Crystal & Space group & Case & Theory & Result & experimental value \\
\hline
Cu$_2$Ni$_3$S$_4$ & R3m, no. 160 & - & r2SCAN+rVV10 & theoretical density 5.56 g/cm^3; formation energy ΔE$_{cp}$ relative to the most competing phases 81 meV per atom; cohesive energy (E$_{coh}$) 4.25 eV atom⁻¹; DOS(E$_F$) 0.18 per eV per atom & - \\
K2NaLiNb4O8 & P-3m1 & - & r2SCAN+rVV10 & theoretical density 5.59 g/cm^3; formation energy ΔE$_{cp}$ relative to the most competing phases 7 meV per atom; cohesive energy (E$_{coh}$) 5.87 eV atom⁻¹ & - \\
tetragonal scheelite BVO & - & - & r2SCAN & theoretical density 7.06 g/cm^3; formation energy ΔE$_{cp}$ relative to the most competing phases -61 meV per atom; cohesive energy (E$_{coh}$) 5.17 eV atom⁻¹ & BiVO4 (pucherite, Pbcn): density = 6.57 g/cm³ \\
Y$_5$N$_4$ & R$\bar{3}$m, no. 166 & - & r2SCAN & theoretical density 5.54 g/cm^3; formation energy ΔE$_{cp}$ relative to the most competing phases 9 meV per atom; cohesive energy (E$_{coh}$) 6.15 eV atom⁻¹; DOS(E$_F$) 0.17 per eV per atom & - \\
Ca$_3$SnO$_4$ & P2$_1$/c, no. 14 & - & r2SCAN & theoretical density 3.85 g/cm^3; formation energy ΔE$_{cp}$ relative to the most competing phases 103 meV per atom; cohesive energy (E$_{coh}$) 5.31 eV atom⁻¹ & - \\
SZO & R$\bar{3}$m, no. 166 & - & r2SCAN & theoretical density 3.79 g/cm^3; cohesive energy (E$_{coh}$) 6.48 eV atom⁻¹ & SrZrO3 (Pnma): density = 5.48 g/cm³ \\
ZrNiAg$_2$ & Cmcm, no. 63 & - & r2SCAN & theoretical density 8.97 g/cm^3; formation energy ΔE$_{cp}$ relative to the most competing phases 182 meV per atom; cohesive energy (E$_{coh}$) 4.07 eV atom⁻¹; DOS(E$_F$) 0.59 per eV per atom & - \\
Sb2O5 & C2/c & - & r2SCAN+rVV10 & theoretical density 6.73 g/cm^3; formation energy ΔE$_{cp}$ relative to the most competing phases -137 meV per atom; cohesive energy (E$_{coh}$) 4.33 eV atom⁻¹ & density = 6.7 g/cm³, cohesive energy = 4.2 eV per atom \\
Sr$_3$YScAs$_4$ & Cmc2$_1$, no. 36 & - & r2SCAN & theoretical density 4.41 g/cm^3; formation energy ΔE$_{cp}$ relative to the most competing phases 144 meV per atom; cohesive energy (E$_{coh}$) 4.16 eV atom⁻¹ & - \\
SrZnTe$_2$ & Cc, no. 9 & no spin & r2SCAN & theoretical density 5.10 g/cm^3; cohesive energy (E$_{coh}$) 3.21 eV atom⁻¹ & - \\
LiMn$_4$Ru$_2$Pt$_4$Cu & P4/mmm, no. 123 & - & r2SCAN & theoretical density 12.71 g/cm^3; formation energy ΔE$_{cp}$ relative to the most competing phases 243 meV per atom; cohesive energy (E$_{coh}$) 4.76 eV atom⁻¹; DOS(E$_F$) 0.63 per eV per atom & - \\
Nb3InBi & P4mm & - & r2SCAN+rVV10 & theoretical density 9.45 g/cm^3; formation energy ΔE$_{cp}$ relative to the most competing phases 66 meV per atom; cohesive energy (E$_{coh}$) 5.13 eV atom⁻¹; DOS(E$_F$) 0.58 per eV per atom & - \\
YTi$_3$N$_5$ & P$\bar{1}$, no. 2 & - & r2SCAN & theoretical density 4.62 g/cm^3; formation energy ΔE$_{cp}$ relative to the most competing phases 160 meV per atom; cohesive energy (E$_{coh}$) 6.31 eV atom⁻¹ & - \\
Zn$_3$ZrO$_5$ & Pc, no. 7 & no spin & r2SCAN & theoretical density 5.85 g/cm^3; cohesive energy (E$_{coh}$) 4.99 eV atom⁻¹ & - \\
Zn4TiO5 & P-1 & - & r2SCAN+U & theoretical density 5.64 g/cm^3; formation energy ΔE$_{cp}$ relative to the most competing phases 87 meV per atom; DOS(E$_F$) 0.04 per eV per atom & - \\
BaWC$_2$ & I4/mmm, no. 139 & - & r2SCAN+rVV10 & theoretical density 7.24 g/cm^3; formation energy ΔE$_{cp}$ relative to the most competing phases 285 meV per atom; cohesive energy (E$_{coh}$) 6.39 eV atom⁻¹; DOS(E$_F$) 0.21 per eV per atom & - \\
U2TiC2 & C2/m & - & r2SCAN & theoretical density 13.38 g/cm^3; formation energy ΔE$_{cp}$ relative to the most competing phases 71 meV per atom; DOS(E$_F$) 0.86 per eV per atom & - \\
Mg3ScAlN4 & P2/m & - & r2SCAN & theoretical density 3.18 g/cm^3; formation energy ΔE$_{cp}$ relative to the most competing phases 30 meV per atom; cohesive energy (E$_{coh}$) 4.87 eV atom⁻¹ & - \\
NiB$_8$ & P$\bar{1}$, no. 2 & - & r2SCAN & theoretical density 3.56 g/cm^3; formation energy ΔE$_{cp}$ relative to the most competing phases 89 meV per atom; cohesive energy (E$_{coh}$) 5.99 eV atom⁻¹; DOS(E$_F$) 0.13 per eV per atom & - \\
TaSe & I4/mmm & - & r2SCAN+rVV10 & theoretical density 10.18 g/cm^3; formation energy ΔE$_{cp}$ relative to the most competing phases 310 meV per atom; cohesive energy (E$_{coh}$) 5.96 eV atom⁻¹; DOS(E$_F$) 0.71 per eV per atom & - \\
potassium cyanide & P1, no. 1 & - & r2SCAN & theoretical density 1.63 g/cm^3; formation energy ΔE$_{cp}$ relative to the most competing phases 170 meV per atom; cohesive energy (E$_{coh}$) 4.75 eV atom⁻¹ & KCN (cubic, Fm-3m): density = 1.56 g/cm³ (298 K) \\
AlBO3 & C2/c & - & r2SCAN & theoretical density 3.73 g/cm^3; formation energy ΔE$_{cp}$ relative to the most competing phases 48 meV per atom; cohesive energy (E$_{coh}$) 6.57 eV atom⁻¹ & - \\
Zn$_3$O$_2$Se & P6$_1$, no. 169 & - & r2SCAN+rVV10 & theoretical density 5.84 g/cm^3; formation energy ΔE$_{cp}$ relative to the most competing phases 117 meV per atom; cohesive energy (E$_{coh}$) 3.51 eV atom⁻¹ & - \\
Cr$_2$FeP$_3$ & Pnma, no. 62 & - & PBEsol & theoretical density 6.12 g/cm^3; formation energy ΔE$_{cp}$ relative to the most competing phases 24 meV per atom; DOS(E$_F$) 0.78 per eV per atom & - \\